DFT results

| Compound | Case | Functional | Remark | Free-surface segregation energy, solute on the TiN fracture surface, referenced to a substitutional site in bulk molybdenum (negative if bound) [eV] |
|---|---|---|---|---|
| sulfur at the coincidence-lattice interface of molybdenum (110) with the titanium-terminated (111) face of TiN | one impurity atom per 0.98 nm², near-coincidence match of 14:13 surface cells, in-plane rotation 0.8°, misfit accommodated by straining TiN 0.2% and -2.7% | r²SCAN | not checked against measurements; an idealized interface, with no sites tried inside the TiN | -5.10 |